Simulation summary

LiYCu2As2 (P-3m1) | DFT (r2SCAN) | maximum zone-center phonon frequency without the nonanalytic correction: 344 cm^-1 | lowest optical phonon frequency: 70 cm^-1 | Y vibrational wavenumber (in phase with its own images): 135 cm^-1
CeS2 (cerium sulfide) (Fm-3m) | r2SCAN, fully quasi-harmonic | mean linear thermal expansion coefficient at room temperature within the full quasi-harmonic approximation (r2SCAN): 12.3 ppm/K